DFT results

a free-standing ZrO2 slab (parent phase: polar orthorhombic Pca21, orientation: (101), cation layers: 8) (polar axis c, with 1 × (F⁻ added on the positive face and H⁺ added on the negative face) per 37 Å² cell) was studied in HSE06 on r2SCAN+rVV10 geometries (remark: this method missed its lab check; sensitive to the arrangement of H; the k-mesh can miss a band edge), where its ionisation energy (from the bulk band edge, polarization's positive face) equals 7.57 eV and its ionisation energy (from the bulk band edge, polarization's negative face) equals 6.82 eV.

Within one-shot HSE06 on r2SCAN+rVV10 orbitals and geometries, a t-HfO2 (101) slab in vacuum (P42/nmc, 5 cation layers) (indexed on a 3.6 × 3.6 × 5.2 Å cell, with 1 NH3 taken up on each face per 45 Å² cell) (remark: this method missed its lab check; it may have no barrier to the lower form; sensitive to the arrangement of H; only metastable; the k-mesh can miss a band edge) is found to have an ionisation energy (from the bulk band edge, mean of both faces) of 7.00 eV.

Within one-shot HSE06 on r2SCAN+rVV10 orbitals and geometries, a freestanding anatase (I41/amd) TiO2 (100) slab with 8 cation layers (2×1 cell, with 2 × (O replaced by 2 F) on each face per 72 Å² cell) (remark: not checked against measurements; the k-mesh can miss a band edge) is found to have an ionisation energy (mean of both faces) of 9.40 eV.

Within one-shot HSE06 on r2SCAN+rVV10 orbitals and geometries, a free-standing (001) film of 4 cation layers cut from β (C2/m) Ga2O3 (indexed on a 12.2 × 3.0 × 5.8 Å cell, bare) (remark: not checked against measurements; it may have no barrier to the lower form; only metastable; the k-mesh can miss a band edge) is found to have an ionisation energy (face with the higher vacuum level) of 9.25 eV, an ionisation energy (face with the lower vacuum level) of 7.83 eV, an electron affinity (face with the higher vacuum level) of 6.48 eV, an electron affinity (face with the lower vacuum level) of 5.06 eV and a calculated band gap (counting any surface states) of 2.77 eV.

Within r2SCAN+rVV10, a slab model of the monoclinic ZrO2 (-111) surface (P21/c, free-standing, 6 cation layers) (bare, doped with 1 Al for Zr and 1 interstitial H per 44 Å² cell, dopants in the outermost cation layer) (remark: not checked against measurements; the k-mesh can miss a band edge) is found to have an ionisation energy (face near the dopants) of 6.64 eV, an ionisation energy (far face) of 6.85 eV, an electron affinity (face near the dopants) of 2.71 eV, an electron affinity (far face) of 2.92 eV and a calculated band gap (counting any surface states) of 3.92 eV.

a free-standing (010) film of 4 cation layers cut from polar orthorhombic (Pca21) Hf0.5Zr0.5O2 (polar axis c, Hf and Zr in alternate planes, in-plane lattice relaxed, with areas as cut, bare) was studied in one-shot HSE06 on r2SCAN+rVV10 orbitals and geometries (remark: not checked against measurements; the k-mesh can miss a band edge), where its ionisation energy (mean of both faces) equals 8.23 eV, its electron affinity (mean of both faces) equals 2.95 eV and its calculated band gap (counting any surface states) equals 5.28 eV.

Within r2SCAN+rVV10, a t-Hf0.5Zr0.5O2 (101) slab in vacuum (P42/nmc, 6 cation layers) (indexed on a 3.6 × 3.6 × 5.2 Å cell, Hf and Zr in alternate planes, bare, doped with 1 Ge for Hf per 45 Å² cell, dopants in the middle layers) (remark: not checked against measurements; the k-mesh can miss a band edge) is found to have an ionisation energy (face with the higher vacuum level) of 7.17 eV, an ionisation energy (face with the lower vacuum level) of 7.12 eV, an electron affinity (face with the higher vacuum level) of 3.04 eV, an electron affinity (face with the lower vacuum level) of 2.99 eV and a calculated band gap (counting any surface states) of 4.13 eV.